DFT results

Al2SiO5 (space group Pnnm), +1.8% shear strain between [100] and [001] by DFT (PBEsol) -> computed direct gap Eg,dir 4.871 eV [lab value: unstrained Al2SiO5 (andalusite, Pnnm): band gap = 9.2 eV (300 K, normal-incidence specular reflectance)]
SnHfS4 (space group C2/m), ε_biax = +3% in the (100) plane, all other strains zero by HSE06+D3 -> computed direct gap Eg,dir 1.369 eV, strain energy 19.09 meV/atom, average in-plane stress (σxx + σyy)/2 (tensile > 0) 4.211 GPa
Hg2Mg6S7Se (space group P3m1), on the lattice of Hg2Cd6S7Se by HSE06 hybrid DFT -> computed direct gap Eg,dir 1.929 eV
ordered GeS0.25Se0.75 (space group Pm), -2% axial strain in the [010] direction by PBE0 -> computed direct gap Eg,dir 2.158 eV
NbLi3O4 (space group I-42m), with the lattice vectors of Li3VO4 by DFT (PBEsol) -> computed direct gap Eg,dir 5.322 eV
AlGa7Te2Se6 (space group P3m1), -2% axial strain in the [1-100] direction by DFT-LDA -> computed direct gap Eg,dir 0.761 eV
Tl3SeO4F (space group I4/mcm) by r2SCAN meta-GGA -> computed direct gap Eg,dir 3.337 eV
high-temperature WLa2O6, (001) biaxial strain, ε = -2.25% by optB88-vdW -> computed direct gap Eg,dir 2.968 eV